Calculated properties

formula  symmetry  functional  mean phonon frequency (Ba) [cm-1]  mean phonon frequency (Pt) [cm-1]  mean phonon frequency (Ge) [cm-1]
BaGe3Pt  I4mm  r²SCAN  100  101  145